DFT results

1. delafossite EuCuO<sub>2</sub>(10-11) slab, terminated by a half layer of O over Cu: r²SCAN electron work function 5.41 eV
2. beta-Mo<sub>2</sub>N(001) slab, terminated by Mo over N: r²SCAN shift of the outer Mo atoms toward the vacuum, relative to the slab midplane -0.12 Å
3. Zn2TeS (space group Cm), self-trapped hole: r²SCAN (remark: no self-trapped carrier was found) E<sub>trap</sub> 0.00 eV
4. Na4Si23 (space group Pm-3n), (110) surface, ending in Si (out of NaSi) over Si and, on the other side, ending in Na (out of NaSi) over 2 Si: r²SCAN average surface energy of the two slab faces 0.89 J/m², average tensile surface stress (τ<sub>11</sub> + τ<sub>22</sub>)/2 -0.3 N/m
5. Ni-Pt compound NiPt (space group No. 166), (10-11) face, terminated by a half layer of Ni over Pt: r²SCAN directionally averaged tensile surface stress 1.9 N/m
6. monoclinic ZrO2 (space group P21/c), La on Zr's site next to Mg on Zr's site: HSE (remark: shallow levels aren't counted) most negative stable charge state -3 e
7. Si, point defect Ag<sub>Si</sub>: r²SCAN (remark: at or just beyond a band edge in HSE06) E(+/2+) - E<sub>VBM</sub> -0.15 eV
8. Ba2SrPt (space group Pnna), (001) surface, ending in half a plane of Sr over Pt: r²SCAN electron work function 2.46 eV